Computed values

The recoil ejection of Al from the surface of bare α-Al2O3(0001) (T = 0 K, cell area A = 1.37 nm², E_recoil = 25.2 eV, outward and ⊥ surface, Al bound to 6 substrate O atoms, height −1.01 Å relative to the topmost atom, single trajectory) was studied in r2SCAN molecular dynamics, where its atomic-sphere magnetic moment of the Al at t = 89.08 fs equals 0.06 Bohr magnetons.